First-principles data

| crystal | symmetry | system | functional | remark | result |
|---|---|---|---|---|---|
| adsorbed Ti(C2H5)Cl3 on the Al-terminated γ-TiAl(110) surface | - | - | RPBE//rev-vdW-DF2 | the same calculation in rev-vdW-DF2 missed its lab check | formation energy relative to Ti(s), CH4(g), HCl(g) and H2(g) -2.93 eV |
| gaseous CF3CF=CHF⁺ | - | doublet, cation of: (Z)-1,2,3,3,3-pentafluoropropene | ωB97X-D3(BJ) | - | zero-point energy 1.155 eV |
| bare Cu(111) | - | surface Cu atom (bonded to 9 Cu, and to O of the adsorbate; 0.1 Å above the adsorbate-free surface's top heavy atom; one of 2 alike) beside intact adsorbed Hf(OMe)4, coverage 1.14 per nm² | r2SCAN ΔSCF on r2SCAN+rVV10 geometries | its lab check passed, but had no case like this | BE(Cu 2p3/2) relative to the Fermi edge with single-line experimental calibration 932.40 eV; Cu 2p3/2 binding energy shift relative to the substrate peak -0.40 eV; initial-state contribution to the Cu 2p3/2 core-level shift relative to the substrate peak -0.26 eV; final-state component of the Cu 2p3/2 CLS (referenced to the substrate line) -0.14 eV |
| Ru(0001), with a quarter layer of O in hcp hollows (2×2) | - | C atom (in C14H17Ru; bonded to 2 H and 2 C; one of 2 alike) of the adsorbed product of the step Ru(EtCp)2 → C14H17Ru* + H* (Ru(EtCp)2 dissociates at a C-H bond of an ethyl's CH3), coverage 0.99 per nm² | PBEsol ΔSCF on r2SCAN+rVV10 geometries | its lab check passed, but had no case like this; the product may have lower forms | BE(C 1s) relative to the Fermi edge with single-line experimental calibration 284.72 eV |
| m-zirconia | - | Cl(O)–H(i) pair, charge +2, at a 3-fold site of O, C1 symmetry, local vibrational mode: the 2nd highest of 2, a bend or wag of H across its bond to O | r2SCAN | - | Δω_harm (¹⁶O → ¹⁸O at an O site 0.97 Å from the defect H) -3.2 1/cm |
| Si on Zn's site with added H near the interface of amorphous Al2O3 on amorphous InGaZn4O7 | - | 2.6 Å into the amorphous InGaZn4O7 from interface 1 | TASK | one site in one model; shallow levels aren't counted; includes a wider rearrangement of the stack | energetically favored charge state with the Fermi level at the top of the valence band of amorphous InGaZn4O7 3 e; defect charge state with the Fermi level at the conduction band edge of amorphous InGaZn4O7 1 e |
| alpha-quartz SiO2 | P3221 | C on O's site next to interstitial F, charge 0, spin 1/2, about C1 symmetry, nucleus: O with 2 Si at 1.61 to 1.62 Å, 2.74 Å from the atom with the most spin | r2SCAN on HSE06 geometries | in a test radical the isotropic part was over 25% off the all-electron value | isotropic hyperfine parameter a for ¹⁷O -10.5 MHz; electron–nuclear dipolar coupling constant T for ¹⁷O (A∥ = A_iso + 2T) -2.48 MHz |
| Si(100)-(2×1), with one H on each dimer atom | - | reaction Si-H* + Ti(NMe2)4 → Si-Ti(NMe2)3* + HNMe2 (ligand exchange on a hydrogen-ended surface), 1.18 nm² cell | rev-vdW-DF2//r2SCAN+rVV10 | not checked against measurements; a lower path may exist | ΔE‡ (from the adsorbed state) 0.58 eV; saddle-point energy relative to the separated reactants -0.02 eV; reverse barrier from the adsorbed products 0.23 eV; overall activation energy, largest rise from any state to a later one, with desorption included 0.58 eV |
| Si substituting for Hf at the 180° domain wall on (010) in ferroelectric orthorhombic (Pca2_1) Hf0.5Zr0.5O2 | - | with the tetragonal pattern kept and the polar layers in register, cations ordered in planes that alternate along c, at +1% biaxial strain across the polar axis, charge 0, defect at (0, 0, 0) of the non-polar parent's cell, one defect per 53 Å² of wall | r2SCAN on r2SCAN+rVV10 geometries | not checked against measurements; the defect partly reverses its neighbours; the wall slides freely from some places | binding energy of the defect to the domain wall, positive for attraction 0.737 eV |
| clean Mo(110) | - | Mo(CO)6 adsorbed on a full inhibitor layer of butyl(dimethylamino)dimethylsilane (bound by SiMe2(nBu)(NMe2) → SiC8H20N* + ½ H2; 2.0 per nm²), less one molecule per cell,, supercell area 1.54 nm², p_gas = 10 Pa | transition-state theory on rev-vdW-DF2//r2SCAN+rVV10 | not checked against measurements; with estimated vibrations | base-10 logarithm of the equilibrium fractional coverage of the intact adsorbate at 250 °C, without reactions -11.8 |
| cubic CdSe (cadmium selenide) | No. 216 | slip by 1/2[1-10] on the (111) plane, shuffle set | r2SCAN | - | length of the slip vector, b 4.337 Å |
| oxidation by aqueous HO2⁻ of the Si–H bond in silicon modeled as a SiH(SiH3)2–H cluster | - | explicit solvation by 3 extra waters, 1 molar etchant, oxidation in more than one elementary step | ωB97M-V/SMD//B3LYP-D4 | this method missed its lab check | electronic complexation energy (reactant complex minus separated reactants) -29.3 kJ mol⁻¹; electronic energy of the first saddle point (Si–O bond formation) measured from the separated reactants -27.2 kJ mol⁻¹; electronic energy ΔE of the addition intermediate referenced to the free reactants -34.7 kJ mol⁻¹; electronic energy of the post-reaction complex with respect to the separated reactants -463.8 kJ mol⁻¹ |